Computed values

With DFT (r2SCAN), we obtain for tetragonal Cu2Te2O5Br2 in #81 an electron mass m* in the basal (ab) plane of 14 mₑ and an electron effective mass along c of 13 mₑ.
Calculations on orthorhombic lutetium scandium oxide in #62 with DFT (r2SCAN) yield an electron effective mass along c of 2.3 mₑ, an electron effective mass me* along the a direction of 2.5 mₑ and an electron effective mass along b of 3.3 mₑ.
With r2SCAN+U+rVV10, we obtain for rhombohedral Li2PbMnBr6 in #146 an electron mass m* in the basal (ab) plane of 1.6 mₑ and an electron effective mass along c of 5.8 mₑ.
With DFT (r2SCAN), we obtain for NASICON-type TlTi2(PO4)3 an electron mass m* in the basal (ab) plane of 12 mₑ and an electron effective mass along c of 8.4 mₑ.
With DFT (r2SCAN), we obtain for Rb2GdTmO4 in P-3m1 an electron mass m* in the basal (ab) plane of 0.70 mₑ and an electron effective mass along c of 0.76 mₑ.
With r2SCAN+U, we obtain for tetragonal GaZrMoO6 in #102 an electron mass m* in the basal (ab) plane of 7.0 mₑ and an electron effective mass along c of 18 mₑ.
Calculations on ThCr2Si2-type TlCo2Se2 in #139 with DFT (r2SCAN) yield an electron mass m* in the basal (ab) plane of 1.6 mₑ and an electron effective mass along c of 0.66 mₑ.
With r2SCAN+rVV10, we obtain for triclinic C5H11O6P in #2 an electron effective mass at 13° from [01−1] of 0.90 mₑ, an electron effective mass at 24° from [1−1−1] of 1.2 mₑ and a me* at 20° from a of 3.3 mₑ.
With r2SCAN+U, we obtain for triclinic Ba2V3F12 in #2 an electron effective mass at 2° from [1−11] of 12 mₑ.
Calculations on rhombohedral FrPt2S3 in #166 with r2SCAN+rVV10 yield an electron mass m* in the basal (ab) plane of 0.42 mₑ and an electron effective mass along c of 1.4 mₑ.
With r2SCAN+U, we obtain for orthorhombic LaCe2UO8 in #47 an electron effective mass along b of 9.3 mₑ, an electron effective mass me* along the a direction of 12 mₑ and an electron effective mass along c of 14 mₑ.
With r2SCAN+rVV10, we obtain for trigonal CsNBr in #164 an electron mass m* in the basal (ab) plane of 6.1 mₑ and an electron effective mass along c of 20 mₑ.
With DFT (r2SCAN), we obtain for trigonal Sr2MgH6 in #164 an electron mass m* in the basal (ab) plane of 0.40 mₑ and an electron effective mass along c of 0.54 mₑ.
With DFT (r2SCAN), we obtain for Tl3Mg2ZnF9 in P-3m1 an electron mass m* in the basal (ab) plane of 0.48 mₑ and an electron effective mass along c of 0.47 mₑ.
Calculations on Al2AmBr8 in P2/c with r2SCAN+rVV10 yield an electron effective mass along c of 0.30 mₑ, an electron effective mass along b of 0.40 mₑ and a me* (⊥ bc) of 0.85 mₑ.
With r2SCAN+rVV10, we obtain for monoclinic ZnGa2Cl6 in #15 an electron effective mass m* along a direction tilted 6° from the reciprocal axis a* of 1.4 mₑ, a conduction-band effective mass at 6° from the c axis of 1.5 mₑ and an electron effective mass along b of 1.7 mₑ.
Calculations on K2TaPN4 in I-4 with DFT (r2SCAN) yield an electron mass m* in the basal (ab) plane of 0.99 mₑ and an electron effective mass along c of 1.1 mₑ.
With DFT (r2SCAN), we obtain for orthorhombic LaAuOSe in #67 an electron effective mass me* along the a direction of 0.70 mₑ, an electron effective mass along c of 0.86 mₑ and an electron effective mass along b of 1.8 mₑ.
With r2SCAN+rVV10, we obtain for WMoTe3Se in P-6m2 an electron mass m* in the basal (ab) plane of 0.45 mₑ.
With DFT (r2SCAN), we obtain for tetragonal TlAg2VS4 in #121 an electron mass m* in the basal (ab) plane of 1.6 mₑ and an electron effective mass along c of 0.16 mₑ.
Calculations on orthorhombic SnVF5 in #71 with r2SCAN+U yield an electron effective mass along b of 23 mₑ and an electron effective mass along c of 48 mₑ.
With DFT (r2SCAN), we obtain for CdIrF6 in R-3 an electron mass m* in the basal (ab) plane of 39 mₑ and an electron effective mass along c of 9.2 mₑ.
Calculations on Cs3AgF6 in I4/mmm with DFT (r2SCAN) yield an electron mass m* in the basal (ab) plane of 0.70 mₑ and an electron effective mass along c of 8.2 mₑ.
With r2SCAN+rVV10, we obtain for Ba2SrAs2 in P21/c an electron effective mass along b of 0.86 mₑ, a conduction-band effective mass at 11° from the c axis of 1.3 mₑ and an electron effective mass m* along a direction tilted 11° from the reciprocal axis a* of 1.5 mₑ.